Simulation summary

r²SCAN predicts that the scandium iridium oxide ScIr<sub>2</sub>O<sub>6</sub> in P-31m has an iridium electric field gradient (V<sub>zz</sub>) of 7.59 ×10²¹ V/m² and an asymmetry parameter of the electric field gradient at Ir of 0.00.

r2SCAN+rVV10 predicts that Cu3Au(111) on C(110) (diamond structure) (remark: this method failed its lab check) has a wetting angle θ of 45 °.

r²SCAN predicts that La2Au3Al6 in P-62m has an Au quadrupolar coupling constant C<sub>Q</sub> (absolute value) of 69.6 MHz and a frequency of the uppermost Au NQR line of 34.8 MHz.

HSE06 gives Cs2NaNiCl6 in #164 a maximum absolute local magnetic moment on Ni (atomic-sphere integration) of 1.28 μ_B.

r2SCAN with spin–orbit coupling gives the lithium magnesium vanadium fluoride LiMgVF<sub>6</sub> in P4<sub>2</sub>nm a magnetic anisotropy constant K of 0.13 MJ/m³, an E<sub>MAE</sub> of 0.080 meV per magnetic atom, a magnetocrystalline anisotropy field μ₀H_A of 1.4 T, a magnetic hardness parameter κ of 1.70 and a BH_max limit of 11 kJ/m³.

r2SCAN+rVV10 gives monolayer SnS on Ti(10-10) (remark: the sheet didn't stay whole) a vertical separation d<sub>z</sub> at the interface of 1.289 Å.

r2SCAN with spin–orbit coupling gives CaCr4C4 in I4/m a μ<sub>orb</sub> of Cr (spins ∥ a) of 0.006 μ_B.

HSE06 with spin–orbit coupling gives holes in the valence band of half-Heusler TiRhSb in F-43m an absolute Seebeck coefficient S(T = 900 K) at doping level N = 1e+18 cm⁻³ of 756 μV/K, an absolute Seebeck coefficient S(T = 900 K) at doping level N = 1e+19 cm⁻³ of 565 μV/K, an absolute Seebeck coefficient S(T = 900 K) at doping level N = 1e+20 cm⁻³ of 368 μV/K and an absolute Seebeck coefficient S(T = 900 K) at doping level N = 1e+21 cm⁻³ of 188 μV/K.

r2SCAN with spin–orbit coupling gives LiFeAs2O7 in C2 an orbital moment μ<sub>L</sub> of Fe for b-axis magnetisation of 0.013 μ_B and an iron orbital moment m<sub>orb</sub> for the [1 0 0.92] spin direction of 0.014 μ_B.

r2SCAN with spin–orbit coupling predicts that the yttrium palladium silicide Y<sub>3</sub>Pd<sub>2</sub>Si<sub>3</sub> in Cmcm (remark: The undoped crystal's own electrons and holes change the coefficient by 10 μV/K or more up to 10²¹ per cm³ at 300 K, up to 10²¹ at 600 K and up to 10²¹ at 900 K, and the second set's often at heavier doping and lower temperature too. Those values hang on the overlap, and on giving electrons and holes the same relaxation time. HSE06 gives these bands no gap) has an intrinsic S<sub>aa</sub>(300 K) of 9 μV/K.

r2SCAN with HSE06 band edges gives Ga-site Mg in barium indium gallium oxide Ba<sub>2</sub>InGaO<sub>5</sub> in Imma (in the growth environment that most promotes this defect) a formation energy at the VBM for charge state 0 of 0.98 eV.

r²SCAN predicts that a Sc<sub>2</sub>O<sub>3</sub>/1L MoTe<sub>2</sub> stack (remark: a learned potential made the glass; this method failed its lab check) has an insulator mass density ρ of 3.718 g cm⁻³ and an optical permittivity of the dielectric of 4.258.